Computed values

At the HISS level, Al3Fe4Mn (space group P4/mmm) (-2% axial strain in the [001] direction) (remark: doubtful: it relaxed to a cell whose proportions differ from the given one's by over 8%) shows a D(E) averaged from about 0.2 eV below to about 0.2 eV above EF of 0.205 states/eV per atom, a spin polarisation of the electronic states near the Fermi level of -4.71 %, a highest spin moment of any atom of 4.185 μB, an elastic strain energy of 5.099 meV per atom and a uniaxial normal stress (compression negative) of 4.202 GPa.